First-principles data

When the reaction CH3* + H* → CH4(g) (recombinative desorption) at two bonded surface atoms (Ga-CH3 and N-H) on otherwise clean GaAs(110) (1.35 nm² cell) is calculated with r²SCAN+rVV10, the net Bader charge of the reacting N atom at the saddle point is -1.52 e, the net Bader charge of the reacting Ga atom at the saddle point is 1.06 e, the net Bader charge of the reacting H atom at the saddle point is 0.36 e and the net Bader charge of the reacting C atom at the saddle point is -0.44 e.